{"formula": "As4 Be1 Ge2 Zn1", "sg": "I4̄2m, #121", "xc": "DFT-PBEsol", "single-crystal elastic constant C44 [GPa]": 57.36, "ν_VRH": 0.241, "polycrystalline longitudinal elastic wave velocity vl [km/s]": 5.057, "transverse acoustic velocity vT in polycrystalline form [km/s]": 2.954, "Debye temperature from elastic constants [K]": 354.3}
{"formula": "SrZn2GaSi", "sg": "I4mm", "xc": "MACE-MPA-0 (machine-learned potential)", "single-crystal elastic constant C44 [GPa]": 44.00, "ν_VRH": 0.230, "polycrystalline longitudinal elastic wave velocity vl [km/s]": 4.411, "transverse acoustic velocity vT in polycrystalline form [km/s]": 2.614, "Debye temperature from elastic constants [K]": 316.9}
{"formula": "Cl1 Cu1 O2 Sr2", "sg": "R3̄m, #166", "xc": "PET-OMAD-S (machine-learned potential)", "single-crystal elastic constant C44 [GPa]": 18.14, "ν_VRH": 0.328, "polycrystalline longitudinal elastic wave velocity vl [km/s]": 4.483, "transverse acoustic velocity vT in polycrystalline form [km/s]": 2.270, "Debye temperature from elastic constants [K]": 275.7}
{"formula": "C1 Mg1 Sc2 Sn1", "sg": "P4/mmm, #123", "xc": "SevenNet-0 (machine-learned potential)", "single-crystal elastic constant C44 [GPa]": 35.68, "ν_VRH": 0.306, "polycrystalline longitudinal elastic wave velocity vl [km/s]": 5.854, "transverse acoustic velocity vT in polycrystalline form [km/s]": 3.094, "Debye temperature from elastic constants [K]": 391.5}